Computed values

When CsRbK$_2$CuAs$_2$ (R3m) is calculated with r²SCAN, the energy of formation is -0.43 eV per atom.
When Ca$_2$Rh$_3$Cd (R-3m) is calculated with PBEsol, the energy of formation is -0.35 eV per atom.